Calculated properties

Compound & Space group & System & Theory & Remark & Result \\
\hline
LuTeCl & Pmmn & - & r2SCAN+rVV10 & - & monolayer IP 5.35 eV; χ (monolayer) 3.87 eV; layer thickness d (between outermost atomic centres) 5.58 Å; interlayer distance in the bulk crystal 7.77 Å; min. interlayer contact length 3.88 Å \\
AsS$_{2}$(11$\bar{1}$) surface & P2$_{1}$ & top layer S, then AsS, from the bulk band edges & r2SCAN+rVV10 & - & ionization energy 5.67 eV \\
Zr$_{5}$Sn$_{3}$P(0001) surface & P6$_{3}$/mcm & top layer Zr (out of Zr$_{2}$P), then Zr$_{3}$Sn$_{3}$ & DFT-r2SCAN & - & electron work function 3.32 eV \\
Mg$_{2}$HfO$_{4}$ & C2/m & $\mathrm{Cl_{O}}$, site 4i at 0.45 0 0.21, in the growth that favours it most & r2SCAN with HSE06 band edges & further charges may be stable & formation energy with the Fermi level at midgap -0.43 eV \\
monoclinic HfO$_{2}$ & P2$_{1}$/c & nearest-neighbor $\mathrm{Sr_{Hf}}$–$\mathrm{Ba_{Hf}}$ pair & DFT-HSE06 & the host may rearrange around Ba_Hf–Sr_Hf(0); the host may rearrange around Ba_Hf(0); the host may rearrange around Sr_Hf(0) & E$_{b}$ (($\mathrm{Ba_{Hf}}$-$\mathrm{Sr_{Hf}}$)$^{0}$ from $\mathrm{Ba_{Hf}}^{0}$ + $\mathrm{Sr_{Hf}}^{0}$, positive means attraction) 1.79 eV \\
Ga3AlN4 & Pm & (001) surface, ending in GaN over GaN and AlN, from the bulk band edges & DFT-r2SCAN & - & ionization energy 6.16 eV \\
LuBiO$_{3}$ & Pnma & $\mathrm{N_{O}}$, site 8d at 0.18 0.56 0.67, in the growth that favours it most & r2SCAN with HSE06 band edges & further charges may be stable & formation energy with the Fermi level at midgap 2.74 eV \\
Sc$_{0.2}$In$_{1.8}$Ge$_{2}$O$_{7}$ & C2/m & random solid solution & DFT-r2SCAN & - & average volume per atom 12.9 Å³ per atom \\
TaVO$_{4}$(110) surface & C2/m & top layer O, then O and V, from the bulk band edges & r2SCAN+U & - & conduction band minimum below the vacuum level 3.79 eV \\
YF$_{3}$ & P6$_{3}$/m & $\mathrm{Li_{i}}$, in the growth that favours it most & r2SCAN with HSE06 band edges & further charges may be stable & defect formation energy of the +1 charge state for E$_{F}$ at the valence band edge -7.52 eV; defect formation energy of the 0 charge state for E$_{F}$ at the valence band edge 1.27 eV \\
alpha-MnC₂O₄·2H₂O & - & (001) slab, outermost layer 2 O, subsurface CH₂, from the bulk band edges & DFT-HSE06 & - & ionization energy 7.70 eV \\
vacancy-ordered double perovskite cesium hexachloroplatinate (110) surface & #225 & terminated by 2 Cl over Cs₂PtCl₂, from the bulk band edges & r2SCAN+rVV10 & - & conduction band minimum below the vacuum level 5.15 eV \\